Calculated properties

[vdW-DF-cx] tetragonal BaMg2AuZn in I4mm, neutral Ba vacancy (V_Ba), 25-site supercell, all Δμ = 0 relative to the elemental phases (remark: doubtful: it includes the strain energy of another functional's geometry): formation energy E_f = 2.98 eV